DFT results

Q: What does HSE06 give for C substituting for Sb (C_Sb) in GaSb (chemical potentials referenced to the elemental phases) (remark: an unsure finite-size correction; not checked against measurements)?
A: The formation energy for EF in the middle of the band gap is 2.55 eV, the q minimizing the formation energy E_f(q) at EF = Eg/2 above the VBM is -1 e and the formation energy at the VBM for charge state -1 is 2.99 eV.